Calculated properties

According to HSE06 on r²SCAN geometries, an O atom (bonded to 2 In and 1 Ga at 1.84 to 2.22 Å) in amorphous InGaZnO4 (cooled at 270 K/ps) (defect-free, quenched sample 6) (remark: such values missed their lab check; a learned potential made the glass) has an electric quadrupole coupling constant C_Q of the O-17 nucleus of 6.27 MHz.